Simulation summary

bare (100) face of Si with tilted dimers in p(2×2) periodicity, one impact of a neutral 25 eV Ar atom, incident at 55° from the normal, on a line that passes 0.80 Å from Si at the top and 1.31 Å from Si 1.4 Å below the top, slab at 0 K, at the moment of the greatest force on the projectile by DFT-r2SCAN (remark: not checked against measurements; one trajectory, not a mean) -> E_pot relative to the resting slab plus the isolated projectile 6.99 eV